Formula; Symmetry; Case; Theory; Remark; Result
Cu5Si; P-62m; -; r2SCAN+D4; -; electronic DOS in a window of about ±0.4 eV centered on the Fermi energy 0.308 states/eV per atom
NbPdZn2; P4/mmm; (110) surface, 8.1 Å film; rMS-RPBEl; -; work function φ 4.23 eV
tetragonal Ga3InBa2Ge4; P-4m2, tetragonal; Cd at the In position (Cd_In), 1 out of 4; SOGGA; doubtful: it includes the strain energy of another functional's geometry; substitutional energy -0.16 eV
tetragonal Rh2NbCa; P4/mmm, tetragonal; (110) surface plane, film 4.4 angstroms in thickness; rVV10; -; work function φ 3.80 eV
orthorhombic TiAg2K2S4; C222, orthorhombic; neutral interstitial O (O_i), 36-atom supercell; HSE; -; "calculated maximum bandgap in the neighbourhood of the Fermi energy 2.486 eV; calculated energy gap between occupied and unoccupied states 2.486 eV"
monoclinic Sc5MgSe6; C2/m, monoclinic; -; r2SCAN+D3(BJ)-ATM; doubtful: it includes the strain energy of another functional's geometry; E_f -1.77 eV per atom
monoclinic Al3InAsSb3; Cm, monoclinic; (010) surface plane, film 10.8 angstroms in thickness; r2SCAN+SOC; doubtful: it includes the strain energy of another functional's geometry; surface energy γ 0.56 J/m2
tetragonal Ce4TeSe3Cl4; I4mm, tetragonal; -; GGA-PBEsol; -; net magnetic moment μ 0.32 μB/atom
tetragonal GaFeMn; I4mm, tetragonal; -; r²SCAN; doubtful: it relaxed to a cell whose proportions differ from the given one's by over 8%; atomic volume 13.7 Å³/atom
PtNi4CuAl6; P4mm; -; vdW-DF2; -; electronic DOS in a window of about ±0.4 eV centered on the Fermi energy 0.338 states/eV per atom
Ba2PdAg3Bi4; P-4m2; -; r²SCAN; -; E_f -0.50 eV per atom
CoPdAu2In; P3m1; Mg substituting for In, 1 in 6; r2SCAN+rVV10; -; substitutional energy -0.25 eV
orthorhombic GaZn2PN4; Pmn21, orthorhombic; -; GGA-PBEsol; -; E_f -0.53 eV per atom
orthorhombic ZnSc2N; Cmcm, orthorhombic; -; r²SCAN; -; atomic volume 15.2 Å³/atom
monoclinic AgLa2Si; P21/m, monoclinic; neutral native Si interstitial (Si_i), 32-atom supercell; r²SCAN; -; electronic DOS in a window of about ±0.4 eV centered on the Fermi energy 0.825 states/eV per atom
monoclinic barium bismuthate; C2/m, monoclinic; -; HSE; -; calculated band gap Eg 0.64 eV
trigonal PtPdSb2; P-3m1, trigonal; (10-10) surface plane, film 14.3 angstroms in thickness; r2SCAN+SOC; -; work function φ 4.68 eV
monoclinic PtHfSe3Te; Cm, monoclinic; 2D sheet, 1 layer thick; HSE06+D3(BJ); doubtful; ionization energy 4.84 eV
trigonal RhZr6Sb2; P31m, trigonal; In at the Sb position (In_Sb), 1 out of 6; DFT-LDA; -; electronic DOS in a window of about ±0.4 eV centered on the Fermi energy 0.934 states/eV per atom
rhombohedral Nb2CSb; R-3m, rhombohedral; (11-20) surface plane, film 11.4 angstroms in thickness; DFT-LDA; -; work function φ 4.31 eV
In2Ga2STe5; Cm; neutral In vacancy (next to 1 S and 3 Te), 30-atom cell; GGA-PBEsol; -; calculated energy gap between occupied and unoccupied states 0.000 eV
monoclinic Cd3MgSeSTe2; Cm, monoclinic; -; PET-OMat-S (machine-learned potential); -; "Hill-averaged shear modulus GH 14.86 GPa; E_VRH 39.72 GPa; highest Γ-point phonon frequency of the simulation cell 277.7 1/cm; energy of mixing ΔE_mix (reference states: MgCd3S2Te2 and MgCd3Se2Te2, both in space group Cm) 0.028 meV per atom; Hill-averaged Poisson ratio 0.337; polycrystalline longitudinal elastic wave velocity vl 3.524 km/s"
V11Pt; Immm; -; GGA-PBEsol; without LO-TO splitting; highest optical phonon frequency at Γ 309 1/cm
rhombohedral SnPb3Se2Te2; R3m, rhombohedral; I at the Te position (I_Te) (next to 6 Pb), 1 out of 8; PET-MAD-S 1.6 (machine-learned potential); -; substitutional energy -0.09 eV
4H-silver; -; -; r2SCAN-L; doubtful: the k-mesh, or the interpolation on it, may be too coarse; electronic DOS in a window of about ±0.4 eV centered on the Fermi energy 0.273 states/eV per atom
rhombohedral GaAgPd2Sc4; R-3m, rhombohedral; -; r²SCAN; -; electronic DOS in a window of about ±0.4 eV centered on the Fermi energy 0.644 states/eV per atom
Y2IrSi; Amm2; (010) surface, 10.3 Å film; HSE; -; work function φ 3.63 eV
monoclinic HfCaSiO5; C2/c, monoclinic; B at the Si position (B_Si), 1 out of 4; HSE; -; "calculated maximum bandgap in the neighbourhood of the Fermi energy 4.622 eV; calculated energy gap between occupied and unoccupied states 2.091 eV; total magnetic moment per cell 1 Bohr magnetons; largest local spin magnetic moment μ_spin 0.809 Bohr magnetons"
cubic Cu2LiSi; Fm-3m, cubic; Fe at the Cu position (Fe_Cu), 1 out of 16; r2SCAN+rVV10; -; "electronic DOS in a window of about ±0.4 eV centered on the Fermi energy 0.224 states/eV per atom; spin polarisation near the Fermi level -5.20 %; largest local spin magnetic moment μ_spin 2.350 Bohr magnetons"
Ca6AuZn5; Cmmm; (010) surface, 15.3 Å film; BEEF-vdW; -; work function φ 3.34 eV
orthorhombic AlAu2Pd3; Cmmm, orthorhombic; (010) surface plane, film 18.6 angstroms in thickness; HSE; -; calculated band gap Eg 0.00 eV
orthorhombic VMgO3; Cmcm, orthorhombic; (110) surface plane, film 4.7 angstroms in thickness; DFT-LDA; -; largest local spin magnetic moment μ_spin 0.782 Bohr magnetons